First-principles data

Within DFT (r2SCAN), Ti5Pb [Cmmm] (+0.5% biaxial strain in the (001) plane) is found to have a density of states within about 0.2 eV of the Fermi level of 1.108 states/eV per atom, an energy relative to the unstrained cell of 0.095 meV/atom and a mean in-plane stress, positive in tension of 0.579 GPa.
Within mBEEF, RbPrSe2 [R-3m] (at 2 GPa) is found to have a net magnetic moment of 0.50 μB per atom.